Within rev-vdW-DF2, ZnSnO2 (P4mm, #99) is found to have a lattice constant a of 3.882 Å, a lattice constant c of 4.582 Å, a density of 5.197 g/cm³ and a mean distance to the nearest neighbour of 2.072 Å.